Calculated properties

compound	system	functional	remark	result
monolayer H-terminated Si(110) (one H per top Si atom) after adsorbing 1.6 HCl molecules per nm²	simulation cell with a 1.25 nm² cross-section parallel to the surface	r2SCAN+rVV10	a rebuilt layer, which a real surface needn't reach; from a provisional projection	mean ICOHP of the intact back bonds to Si before the modification (surface Si bonded to 1 H of the added atoms) -5.56 eV; mean ICOHP of the intact back bonds to Si after the modification (surface Si bonded to 1 H of the added atoms) -5.61 eV
initially bare β-Si3N4(10-10), after adsorbing 0.8 HCl per nm²	1.32 nm² cell	r2SCAN+rVV10	a rebuilt layer, which a real surface needn't reach; from a provisional projection	mean ICOHP of the intact back bonds to Si before the modification (surface N bonded to 1 H of the added atoms) -10.63 eV; mean ICOHP of the intact back bonds to Si after the modification (surface N bonded to 1 H of the added atoms) -8.66 eV